Simulation summary

compound & case & method & remark & 0 K thermochemical limit for the reaction [eV] \\
\hline
gas-phase dissociative ionization e⁻ + Bi(NMe2) → Bi + NMe2⁺ + 2 e⁻ & - & B2GP-PLYP-D3(BJ)//ωB97X-D3(BJ) & not checked against measurements; a ground state's spin is unsure; the ion is taken intact, though it has a lower isomer & 10.42 \\
electron-impact cracking of AlH$_{2}$ gas to AlH⁺ + H + 2e⁻ & - & B2GP-PLYP-D3(BJ)//ωB97X-D3(BJ) & not checked against measurements & 10.15 \\
dissociative ionization of gaseous WHF$_{4}$ into WHF$_{3}$ + F⁺ + 2 e⁻ by electron impact & - & PBE0-D3(BJ)//ωB97X-D3(BJ) & not checked against measurements & 22.25 \\
gas-phase dissociative electron attachment e⁻ + InMe2(OMe) → InMe(OMe) + CH3⁻ & - & PBE0-D3(BJ)//ωB97X-D3(BJ) & not checked against measurements & 2.60 \\
gas-phase EI fragmentation pathway MoCl$_{2}$(NH$_{2}$) + e⁻ → [MoCl$_{2}$]⁺ + NH$_{2}$ + 2e⁻ & - & CCSD(T)//ωB97X-D3(BJ) & not checked against measurements & 12.31 \\
gas-phase dissociative electron attachment e⁻ + InCpMe2 → InMe2 + Cp⁻ & - & B2GP-PLYP-D3(BJ)//ωB97X-D3(BJ) & not checked against measurements & 0.86 \\
the gas-phase dissociative ionization e⁻ + Rh(acac)(C4H6) → Rh(acac) + 1,3-C4H6⁺ + 2 e⁻ & acac: acetylacetonato, ligand: butadiene & B2GP-PLYP-D3(BJ)//ωB97X-D3(BJ) & not checked against measurements; a ground state's spin is unsure & 12.34 \\
gas-phase dissociative ionization e⁻ + MoO2Cl2(OMe2) → MoOCl2(OMe2) + O⁺ + 2 e⁻ & - & r2SCAN-D4//ωB97X-D3(BJ) & not checked against measurements & 19.72 \\
gas-phase ion-pair formation e⁻ + HfMe(OMe) → Hf(OMe)⁺ + CH3⁻ + e⁻ & - & CCSD(T)//ωB97X-D3(BJ) & not checked against measurements; spin-contaminated & 9.02 \\
electron-impact cracking of HfH$_{2}$F gas to HfHF⁺ + H + 2e⁻ & - & CCSD(T)//ωB97X-D3(BJ) & not checked against measurements; a structure keeps a stray imaginary mode & 10.37 \\
electron ionization of gaseous CHF$_{2}$CN with neutral loss of CHF$_{2}$ to leave CN⁺ and 2 free electrons & parent molecule: difluoroacetonitrile & B2GP-PLYP-D3(BJ)//ωB97X-D3(BJ) & this method's mean absolute error is over its lab check's limit & 18.91 \\
electron-attachment-induced fragmentation of gaseous P(OH) into OH⁻ and a neutral phosphorus atom & - & CCSD(T)//ωB97X-D3(BJ) & not checked against measurements & 1.85 \\
dissociative ionization of gaseous FeH(CO) into Fe(CO) + H⁺ + 2 e⁻ by electron impact & - & r2SCAN-D4//ωB97X-D3(BJ) & not checked against measurements; a ground state's spin is unsure & 16.72 \\
gas-phase ion-pair formation e⁻ + SnCl3(OMe) → SnCl3⁻ + OCH3⁺ (rearranged) + e⁻ & - & B2GP-PLYP-D3(BJ)//ωB97X-D3(BJ) & not checked against measurements & 6.12 \\
the gas-phase dissociative ionization e⁻ + GeMe(OH) → GeMe⁺ + OH + 2 e⁻ & - & ωB97M-V//ωB97X-D3(BJ) & not checked against measurements & 11.27 \\
dissociative ionization of gaseous GeH$_{3}$Br into GeH$_{3}$ + Br⁺ + 2 e⁻ by electron impact & - & PBE0-D3(BJ)//ωB97X-D3(BJ) & not checked against measurements & 15.25 \\
gas-phase EI fragmentation pathway Mg(OH)$_{2}$ + e⁻ → [Mg(OH)]⁺ + OH + 2e⁻ & - & CCSD(T)//ωB97X-D3(BJ) & not checked against measurements & 12.13 \\
the gas-phase dissociative ionization e⁻ + Ru(O2CH)2 → Ru(O2CH)⁺ + O2CH + 2 e⁻ & - & B2GP-PLYP-D3(BJ)//ωB97X-D3(BJ) & not checked against measurements & 12.45 \\
gas-phase ion-pair formation e⁻ + IrCp(CO)(py) → Ir(CO)(py)⁺ + Cp⁻ + e⁻ & py: pyridine & B2GP-PLYP-D3(BJ)//ωB97X-D3(BJ) & not checked against measurements & 8.73 \\
the gas-phase dissociative electron attachment e⁻ + SiMe3(NHSiMe3) → SiMe3⁻ + NHSiMe3 & - & ωB97M-V//ωB97X-D3(BJ) & not checked against measurements & 4.11 \\
the gas-phase dissociative ionization e⁻ + Ir(CO)4 → Ir(CO)3⁺ + CO + 2 e⁻ & - & r2SCAN-D4//ωB97X-D3(BJ) & not checked against measurements & 9.59 \\
the gas-phase dissociative ionization e⁻ + SiEt2Cl2 → SiEt2Cl + Cl⁺ + 2 e⁻ & - & r2SCAN-D4//ωB97X-D3(BJ) & not checked against measurements & 17.87 \\
gas-phase dissociative electron attachment e⁻ + TeCl(SMe) → Te(SMe)⁻ + Cl & - & r2SCAN-D4//ωB97X-D3(BJ) & not checked against measurements & 0.79 \\
gas-phase ion-pair formation e⁻ + HfCp2F → HfCp2⁺ + F⁻ + e⁻ & - & B2GP-PLYP-D3(BJ)//ωB97X-D3(BJ) & not checked against measurements & 8.78 \\
gas-phase dissociative ionization e⁻ + MoO2(NMe2) → MoO(NMe2) + O⁺ + 2 e⁻ & - & ωB97M-V//ωB97X-D3(BJ) & not checked against measurements & 20.30 \\
the gas-phase ion-pair formation e⁻ + SiHFI → SiHI⁺ + F⁻ + e⁻ & - & CCSD(T)//ωB97X-D3(BJ) & not checked against measurements & 10.45 \\
the gas-phase dissociative ionization e⁻ + AsI3 → AsI2 + I⁺ + 2 e⁻ & - & r2SCAN-D4//ωB97X-D3(BJ) & not checked against measurements & 12.23 \\
gas-phase dissociative ionization e⁻ + SiH3(NsBu2) → SiH3⁺ + NsBu2 + 2 e⁻ & - & r2SCAN-D4//ωB97X-D3(BJ) & not checked against measurements & 11.66 \\
gas-phase dissociative electron attachment e⁻ + HfCp2F → HfCpF⁻ + Cp & - & PBE0-D3(BJ)//ωB97X-D3(BJ) & not checked against measurements & 3.92 \\
the gas-phase dissociative ionization e⁻ + SiH3(NSi2H6) → SiH2(NSi2H6) + H⁺ + 2 e⁻ & - & ωB97M-V//ωB97X-D3(BJ) & not checked against measurements & 17.35 \\
gas-phase dissociative ionization e⁻ + Me2O → CH2OMe⁺ + H + 2 e⁻ & parent molecule: dimethyl ether & ωB97M-V//ωB97X-D3(BJ) & - & 10.99 \\
the gas-phase dissociative ionization e⁻ + Ni(CO)3(SMe2) → Ni(CO)3 + Me2S⁺ + 2 e⁻ & - & B2GP-PLYP-D3(BJ)//ωB97X-D3(BJ) & not checked against measurements & 9.84 \\